DFT results

With r2SCAN-D4//ωB97X-D3(BJ), we obtain for the gas-phase dissociative electron attachment e⁻ + RuCp(CO)2 → RuCp(CO)⁻ + CO (remark: not checked against measurements) a thermochemical threshold energy at 0 K of 1.27 eV.

With PBE0-D3(BJ)/SMD//B3LYP-D4, we obtain for the breaking of the In-Sb bond in a cluster model of InSb, InCl2(H2O)-SbH2, on reaction with HBr in the aqueous phase (3 extra explicit H2O, [etchant] = 1 M (pre-associated), not the lowest path found, metal first coordinates the incoming group) (remark: this method missed its lab check; the metal has fewer neighbors than in many solids, so may react far more easily than its film; the metal may hold too few waters; ωB97M-V's barriers on metals are below measured ones) a Gibbs energy barrier at 25 °C (largest rise from the reactants or any minimum reached first) of 91.0 kJ/mol.

Calculations on the reaction Ru(EtCp)(NC4H4) → C11H12NRu* + H* (by C-H scission; Ru(EtCp)(NC4H4) = (ethylcyclopentadienyl)(pyrrolyl)ruthenium) at a full inhibitor layer of acetic acid (bound by AcOH → C2H3O2* + ½ H2; 7.6 per nm²) on clean Ru(0001) surface (at a gas pressure of 10 Pa, in a 1.57 nm² simulation cell) with transition-state theory on rev-vdW-DF2//r2SCAN+rVV10 (remark: not checked against measurements; an inhibitor lifts off the surface, over an unknown barrier; from a constrained structure, not a true saddle; includes a rearrangement of the surface; the inhibitors move aside, over an unknown barrier; with estimated vibrations) yield a Arrhenius activation energy of the reaction from the adsorbed state (250 °C) of 6.05 eV, a log10 of the rate constant of the reaction from the adsorbed state in s⁻¹ (250 °C) of -45.6 and a log10 of the reaction probability per collision (250 °C) of -60.2.

With r2SCAN+rVV10, we obtain for an inhibitor layer of phenylphosphonic acid (bound by PhPO3H2 → PC6H6O3* + ½ H2) on bare Cu(111) (1.48 nm² cell, 0.7 molecules per nm²) a fraction of the surface covered by the molecules' van der Waals spheres of 0.31, a diameter of the widest opening of 7.1 Å and a mean height of the molecules' top atoms above the surface of 4.5 Å.

Calculations on cation-codoped polar orthorhombic ZrO2 containing La (6.25% of cation sites) and Ta (6.25% of cation sites) ((001) film, εxx = εyy = +2%, single SQS cell (Zr28La2Ta2O64)) with HSE06 on r2SCAN+rVV10 geometries (remark: not checked against measurements) yield a calculated band gap (counting any defect levels) of 5.26 eV.

With ωB97X-D3(BJ), we obtain for gaseous SiMe2(iPr) (name: isopropyldimethylsilicon) a zero-point energy of 4.575 eV.

With DD-PBE0, we obtain for nitrogen substituting for oxygen in amorphous InGaZnO4 (at an O site originally bonded to Ga at 1.88 Å, Zn at 2.06 Å, Ga at 2.15 Å, In at 2.18 Å, Fermi level at the conduction band minimum, against ½N2 and ½O2) (remark: a learned potential made the glass; not checked against measurements, and a related check on crystals missed; a single hole may be bound too weakly; one site in one model; may include the glass's own relaxation) a formation energy (charge 0) of 4.58 eV.

With HISS, we obtain for W replacing Ga near the interface of an amorphous HfO2 layer on amorphous InGaZnO4 (2.8 Å into the a-InGaZnO4 from interface 1) (remark: one site in one model; shallow levels aren't counted) a stable charge with the Fermi level at the VBM of amorphous InGaZnO4 of 3 e and a stable charge with the Fermi level at the CBM of amorphous InGaZnO4 of 1 e.

Calculations on a freestanding HfO2 membrane with (100) faces and 2 cation layers, derived from the antipolar orthorhombic Pbca polymorph (bare slab, Miller indices for a 10.0 × 5.2 × 5.0 Å cell) with one-shot HSE06 on r2SCAN+rVV10 orbitals and geometries (remark: this method missed its lab check; the k-mesh can miss a band edge) yield an ionisation energy (from the bulk band edge, mean of both faces) of 8.30 eV.

Calculations on the reaction Co(Me-amd)2* → Co(Me-amd)* + Me-amd* on Co/Si-terminated CoSi(100) (Me-amd: N,N'-dimethylacetamidinate) with optB88-vdW//rev-vdW-DF2 (remark: the same calculation in rev-vdW-DF2 missed its lab check; the barrier may be far too high, as the path may not begin at the reactant's lowest pose; DFT didn't follow the whole path) yield an activation barrier from the adsorbed reactant of 1.58 eV and an energy of the transition state relative to the gas-phase reactant of -3.32 eV.

Calculations on thermal Mo ALD on Mo(110) using MoH2(EtCp)2 followed by HCOOH (doses: 10 Pa for 2 s then 100 Pa for 10 s, with 5 s purges) with a mean-field microkinetic model on optB88-vdW//rev-vdW-DF2 (worse than guessing on published processes) (remark: this model missed its lab check; the precursor already loosens a ligand as it lands; the model has no sink for the precursor's carbon, so any that stays limits growth; saturation is unsure, as dense layers rebuild the surface; no growth of Mo, with solid C favoured; that may be false, as this functional puts deposition too far uphill) yield a net Mo growth per cycle (100 °C) of 0.00 atoms/nm², a net Mo growth per cycle (200 °C) of 0.00 atoms/nm² and a net Mo growth per cycle (300 °C) of 0.00 atoms/nm².

Calculations on a Ga atom (neighbours O at 1.80, 1.86, 1.87 and 1.87 Å; nearest metal Ga at 2.99 Å; 2.43 Å from the defect) at interstitial H (charge +1; as a hydroxyl; nearest metals Ga at 2.4 Å, Ga at 2.4 Å, Ga at 2.7 Å, Ga at 2.7 Å and Ga at 2.7 Å) in amorphous-phase Ga2O3 with HSE06 ΔSCF on r2SCAN geometries (remark: not checked against measurements; a learned potential made the glass; without the cell's charged background, about 0.2 eV higher per unit of positive charge) yield a core-level Ga 2p binding-energy shift (relative to its element's mean in the defect-free film) of 0.20 eV.

Calculations on the gas-phase reaction Ru(dmpd)2 + NH3 → Ru(dmpd)(NH2) + Hdmpd (dmpd: 2,4-dimethylpentadienyl) with PBE0-D3(BJ) yield a magnitude of the transition state's imaginary frequency of 897 cm-1, a N-H distance in the transition state (breaking bond) of 1.449 Å, a Ru-C distance in the transition state (breaking bond) of 3.487 Å, a C-H distance in the transition state (forming bond) of 1.269 Å and a Ru-N distance in the transition state (forming bond) of 2.053 Å.

With PBEsol (partly with r2SCAN force constants) + T-matrix and Boltzmann transport, we obtain for a Fe_i center in cubic diamond (carbon) (charge q = 0, 2S = 2, n_def = 1×10²⁰ cm⁻³) (remark: the same calculation in r2SCAN missed its lab check; leaves out scattering by the defect's spin or reorientation; from a small supercell, whose images affect the defect strongly) a mean phonon-defect scattering rate (4 THz) of 3.9 ns⁻¹, a mean phonon-defect scattering rate (6 THz) of 54 ns⁻¹, a mean phonon-defect scattering rate (8 THz) of 510 ns⁻¹, a mean phonon-defect scattering rate (12 THz) of 170 ns⁻¹, a mean phonon-defect scattering rate (16 THz) of 210 ns⁻¹ and a mean phonon-defect scattering rate (24 THz) of 200 ns⁻¹.

Calculations on Nb2B3 in Cmcm with PBEsol + Boltzmann transport (remark: the same calculation in r2SCAN missed its lab check) yield a phonon-limited resistivity at 373 K (along a) of 15.0 μΩ cm, a phonon-limited resistivity at 373 K (along b) of 20.1 μΩ cm, a phonon-limited resistivity at 373 K (along c) of 10.9 μΩ cm and a phonon-limited resistivity at 373 K (averaged over directions) of 14.4 μΩ cm.

With HSE06+rVV10 on r2SCAN+rVV10 geometries, we obtain for one Ni adatom on free-standing monolayer 1H-MoS2 with two S vacancies, one per face at the closest possible separation, under 4% biaxial tensile strain (adatom at its adsorption site, supercell with 79 sheet atoms) a highest filled level relative to the vacuum (on the atom's side) of -6.00 eV and a lowest empty level relative to the vacuum (on the atom's side) of -4.90 eV.

Calculations on the aqueous cleavage of the Si-N bond of Si(NH2)3-NHSiH3 (a cluster model of silicon nitride) by water (helped by NH4⁺) (associative pathway, 3 additional explicit waters, etchant concentration 1 mol/L) with ωB97M-V/SMD//B3LYP-D4 (remark: this method missed its lab check) yield an electronic energy of the reactant complex relative to the separated reactants of -47.2 kJ/mol, an electronic energy of the first transition state relative to the separated reactants (Si-O forms and H transfer) of -21.0 kJ/mol, an electronic energy of the first intermediate relative to the separated reactants (adduct) of -85.1 kJ/mol, an electronic energy of the second transition state relative to the separated reactants (H transfer) of -60.8 kJ/mol, an electronic energy of the second intermediate relative to the separated reactants (adduct) of -102.9 kJ/mol and an electronic energy of the third transition state relative to the separated reactants (H transfer) of -78.9 kJ/mol.

Calculations on pseudomorphic Rh on Ni(100) with r2SCAN+rVV10 (remark: this method missed its lab check on wetting) yield an energy per atom to add monolayer 1 from the unstrained bulk metal (negative if it wets) of 0.21 eV, an energy per atom to add monolayer 2 from the unstrained bulk metal of 0.50 eV, an energy per atom to add monolayer 3 from the unstrained bulk metal of 0.36 eV, a change in surface energy from the first monolayer, against the bulk metal of 0.55 J/m², a binding energy per atom of the first monolayer against free atoms (positive if bound) of 5.58 eV and an energy per atom to bury the first monolayer under the substrate's top layer of 0.17 eV.

With HISS, we obtain for oxygen vacancy in amorphous indium–zinc oxide (In:Zn atomic ratio 1:1) (realization no. 7 of the 162-atom cell) (remark: a learned potential made the glass; not checked against measurements; corrected for the glass's own relaxation) a long-range migration barrier from the deepest site (charge +2) of 1.58 eV.

Calculations on cubic titanium nitride in Fm-3m (pure shear stress on the (111) plane in the [-1-12] direction) with PBEsol yield a true shear stress (at 1.4% shear strain) of 3.17 GPa, a true shear stress (at 3.5% shear strain) of 7.71 GPa, a true shear stress (at 7% shear strain) of 14.5 GPa, a true shear stress (at 10.5% shear strain) of 20.5 GPa and a true shear stress (at 14% shear strain) of 25.6 GPa.

With HSE06 on r2SCAN geometries, we obtain for a Ga atom (neighbours O at 1.84, 1.85 and 1.97 Å; nearest metal Zn at 2.80 Å; 2.26 Å from the defect) with the most spin in its sphere at an O vacancy (charge +1; the missing O was bonded to 2 Ga and 2 Zn; nearest metals Ga at 2.2 Å, Ga at 2.3 Å, Zn at 2.4 Å, Zn at 2.6 Å and Ga at 3.5 Å) in a-GaZnO (Ga:Zn = 2:1) (remark: a learned potential made the glass; this form is never the stable one in HSE06) a net s spin on the atom (in its PAW sphere) of 0.116 electrons, a net p spin on the atom (in its PAW sphere) of 0.110 electrons and a net d spin on the atom (in its PAW sphere) of 0.012 electrons.

With CCSD(T)//ωB97X-D3(BJ), we obtain for gaseous GaMe(NH3) (name: ammine(methyl)gallium) (remark: not checked against measurements) a vertical ionization energy of 7.08 eV and an adiabatic ionization energy of 6.72 eV.

With ωB97M-V/SMD//B3LYP-D4, we obtain for TS3 (GaCl2(H2O)-PH2 + HF, Ga–P cleavage path, GaP cluster model, aq.) (3 further explicit waters, etchant at 1 mol/L, a path on which the metal first binds the new group; at this point: Ga-P breaks) a Ga-P Wiberg bond order (bond to the leaving group) of 0.21, an intrinsic atomic orbital charge on the central Ga of 1.03 e and an intrinsic atomic orbital charge on the leaving P of 0.13 e.

With ωB97M-V/SMD//B3LYP-D4, we obtain for the Si–N bond-breaking reaction of SiF3-N(SiH3)2 (a cluster representing silicon nitride) with HF and HCl in water (3 more waters included explicitly, 1 mol dm⁻³ etchant with its components already associated, proceeds associatively) (remark: this method missed its lab check; the change with temperature is unreliable; ωB97M-V's Si-N barriers are far below those from measured etch rates) a Gibbs energy barrier at 80 °C (largest rise from the reactants or any minimum reached first) of 50.7 kJ/mol and a log10 of the Eyring rate per bond in s⁻¹ (80 °C, 1 mol/L of preassociated etchant) of 5.4.

With r2SCAN+rVV10, we obtain for the reaction O-H* + AlMe2Cl → O-AlMeCl* + CH4 (first ligand exchange) on monoclinic ZrO2(001) with a bridging hydroxyl coverage of 7.5 OH/nm² (in-plane supercell area 1.07 nm²) a length of the new Al-O bond in the product of 1.78 Å.

With PBE0-D3(BJ) on r2SCAN+rVV10 geometries, we obtain for the reaction Si-O + HCl → Si-Cl + H-O of one molecule with one Si-O bond in organosilicate glass (SiCOH) with CH3/Si = 1 (Si22C22O33H66 model) (one typical bond, r = 1.61 Å, θ(Si–O–Si) = 149°, nearest neighbors of attacked Si: 3 O and 1 C, of leaving O: 2 Si) (remark: barely checked against measurements; the glass is a bond-switching model; probably about 0.2 eV too low, to judge by coupled cluster on molecules) a transition-state energy (relative to the free gas and the empty glass) of 1.30 eV and an activation barrier (from the molecule's lowest state beside the bond) of 1.78 eV.

With transition-state theory on HSE06-D3(BJ)//r2SCAN+rVV10, we obtain for butylphosphonic acid adsorbed on Si(100)-(2×1), with one H on each dimer atom (1.18 nm² cell, gas at 10 Pa) (remark: not checked against measurements) a log10 of the equilibrium fractional coverage by the intact molecule, ignoring reactions (250 °C) of -7.5.

Calculations on thermal ALD of RhAl on Al/Rh-terminated RhAl(110) using RhF6, AlI3 and H2 in sequence (doses: 10 Pa for 2 s then 100 Pa for 10 s then 100 Pa for 10 s, with 5 s purges) with a mean-field microkinetic model on RPBE//rev-vdW-DF2 (worse than guessing on published processes) (remark: this model missed its lab check; saturation is unsure, as dense layers rebuild the surface; self-limited growth) yield a net Al growth per cycle (200 °C) of 1.2 atoms/nm², a net Rh growth per cycle (200 °C) of 1.2 atoms/nm², a net Al growth per cycle (300 °C) of 2.2 atoms/nm² and a net Rh growth per cycle (300 °C) of 2.2 atoms/nm².

Calculations on a single Ru adatom on Ir(111) under 3% of biaxial compression with r2SCAN+rVV10 yield a distance to the nearest Ir atom (at its lowest site) of 2.48 Å, a height above the clean surface's outermost atom (at its lowest site) of 1.99 Å, a Bader charge (at its lowest site) of 0.37 e, a magnitude of its Hirshfeld spin moment (at its lowest site) of 2.38 μB and an energy in the hcp hollow less that in the fcc hollow of -0.005 eV.

With B3LYP-D4/C-PCM with no outer waters, we obtain for [RuO3(OH)(H2O)]⁻ dissolved in water (trigonal bipyramidal, triplet) a O-H bond length of the most positive H of 0.973 Å, a zero-point energy of 121.7 kJ/mol and a coordination number of Ru of 5.

Calculations on a WSe2–MoSe2 bilayer stacked AbA–BaB with the upper MoSe2 layer rotated in plane by 180° (stacking written from the bottom layer up, anion sites capitalized, lattice mismatch fully accommodated by strain, field-effect doping with two symmetric gates, 300 K electronic temperature, no relaxation upon doping) with r2SCAN+rVV10 (remark: not checked against measurements) yield a share of the carriers on layer 1 from the bottom with 0.3×10¹³ electrons per cm² of 0.05, a share of the carriers on layer 2 from the bottom with 0.3×10¹³ electrons per cm² of 0.95, a share of the carriers on layer 1 from the bottom with 1×10¹³ electrons per cm² of 0.10, a share of the carriers on layer 2 from the bottom with 1×10¹³ electrons per cm² of 0.90, a share of the carriers on layer 1 from the bottom with 3×10¹³ electrons per cm² of 0.22 and a share of the carriers on layer 2 from the bottom with 3×10¹³ electrons per cm² of 0.78.

Calculations on nitrogen substituting for oxygen in amorphous In2O3 (on the site of a host O formerly bound to In (2.12 Å), In (2.15 Å), In (2.17 Å) and In (2.47 Å)) with HISS (remark: a learned potential made the glass; not checked against measurements, and a related check on crystals missed; one site in one model; includes a lasting rearrangement of the glass) yield a transition level below conduction band (+1/-1) of 0.59 eV and a transition level above valence band (+1/-1) of 2.37 eV.